Calculated properties

## CuCeSi (space group #194)
r2SCAN results
unscreened Drude plasma frequency ħω_p: 1.87 eV
minimum Drude plasma frequency over polarization directions: 0.94 eV
energy of the lowest-lying plasmon: 13.86 eV
αs (opaque sample): 50 %
light transmittance τv of a 10 nm layer: 33 %
width of the hyperbolic region: 0.00 eV